First-principles data

CH<sub>3</sub>CHCHCH adsorbate on PtSi(011) with Si termination, indexed with axes b < a < c was studied in rev-vdW-DF2 (remark: this method missed its lab check), where its formation energy (against CH4(g) and H2(g)) equals 2.57 eV.

O<sub>i</sub> diffusion in Ni<sub>2</sub>Si in Pnma, no. 62 (∥ [010] (fastest axis), P_O<sub>2</sub> = 1 bar, hypothetical dilute solid solution with no compound formed) was studied in RPBE + harmonic transition-state theory on rescaled r2SCAN geometries and vibrations (remark: not checked against measurements), where its log10 of the permeability in atoms/(m s) (100 °C) equals 0.1, its log10 of the permeability in atoms/(m s) (400 °C) equals 7.8 and its log10 of the permeability in atoms/(m s) (800 °C) equals 11.4.

a single Mo atom on a free-standing 1H-MoS<sub>2</sub> sheet one layer thick, with one S vacancy on its upper face, stretched 2% biaxially (adsorbed state reached from the upper face, periodic substrate layer of 80 atoms) was studied in r2SCAN+rVV10, where its highest filled level relative to the vacuum (on the atom's side) equals -5.58 eV and its lowest empty level relative to the vacuum (on the atom's side) equals -4.90 eV.

Within binary-encounter-Bethe (BEB) theory on Hartree-Fock orbitals with an ωB97M-V threshold, gaseous ZrCpCl (name: chloro(cyclopentadienyl)zirconium) (remark: not checked against measurements; Hartree-Fock's electronic state may differ from DFT's) is found to have a peak total electron-impact ionization cross section of 18.8 Å² and an electron energy at the peak of the ionization cross section of 69 eV.